| Formula | Symmetry | Case | Theory | Cell volume per atom [Å³ per atom] |
|---|---|---|---|---|
| SrNiTeO6 | P63 | - | r²SCAN+U | 13.8 |
| tantalum zinc boride Ta₂ZnB₂ | I4/mmm, #139 | no spin | r²SCAN | 12.7 |
| KCd₂TlSn intermetallic | P4/nmm, #129 | - | r²SCAN | 29.7 |
| Mg₃B₂N₄ | Ibam, #72 | - | r²SCAN | 14.5 |